DFT results

BiSbTe3 in P2/m, no. 10, Ru_i defect, atomically ordered alloy
functional: r2SCAN+rVV10
minimum Ru–Te interatomic distance in charge state +2: 2.74 Å
minimum Ru–Te interatomic distance in charge state +1: 2.74 Å
minimum Ru–Sb interatomic distance in charge state -2: 2.47 Å